Computed values

Cu3TaTe2Se2 (Cmm2)
functional: HSE06 + SOC
undoped Seebeck coefficient α at 900 K (scattering rate ∝ DOS): 912 μV K⁻¹